We ran transition-state theory on optB88-vdW//r²SCAN+rVV10 on the reaction O-H* + Ru(EtCp)(NC4H4) → O-Ru(EtCp)* + pyrrole (Ru(EtCp)(NC4H4) = (ethylcyclopentadienyl)(pyrrolyl)ruthenium) on amorphous SiO₂ surface with an OH density of 4.1 nm⁻² (supercell area 1.45 nm², p_gas = 10 Pa) (remark: r2SCAN+rVV10 missed its lab check on sticking probabilities; a lower path may exist; an upper limit; one patch of a glass that a learned potential made; the slab has a lower form) and found that its log₁₀ of the net reaction rate per surface site (s⁻¹) at 150 °C, side reactions ignored is -4.0, its log₁₀ of the net reaction rate per surface site (s⁻¹) at 250 °C, side reactions ignored is 0.3, its log₁₀ of the net reaction rate per surface site (s⁻¹) at 350 °C, side reactions ignored is 2.0 and its log₁₀ of the net reaction rate per surface site (s⁻¹) at 450 °C, side reactions ignored is 2.2.